Calculated properties

cubic Ag2LaMg (Fm-3m), (110)-oriented surface, 10.1 Å film; DFT (PBE); electronic density of states near the Fermi level (within about 0.2 eV) 0.790 states/eV per atom
orthorhombic ordered Ba0.2Sr0.8O (Immm), neutral O monovacancy (site 3 of 3), 30-atom cell; DFT (PBEsol); calculated largest eigenvalue gap in the neighborhood of the Fermi level 2.061 eV; calculated highest occupied to lowest unoccupied eigenvalue gap 0.000 eV
rhombohedral InO3Sc (R-3), (0001)-oriented surface, 19.4 Å film; DFT (PBE); ionization energy 6.08 eV
CrRu2Si (Fm-3m), (110) surface, 6.2 Å film; DFT (PBEsol) (remark: not the ground state); workfunction 4.75 eV